Computed values

Q: What does r2SCAN+U give for Na3CrCl6 (P-31c) (at 300 K)?
A: The intragrain lattice thermal conductivity along a for a grain size of 100 nm is 0.73 W/(m·K), the lattice thermal conductivity κ_L of an individual 100 nm crystallite along the b axis is 0.73 W/(m·K) and the c-axis κ_ph within one 100 nm crystallite is 0.85 W/(m·K).

Task: estimate the DFT-r2SCAN result for hexagonal Sr₃MnN₃ (P6₃/m, hexagonal).
Answer: shortest Mn–N distance 1.74 Å and shortest Sr–N distance 2.63 Å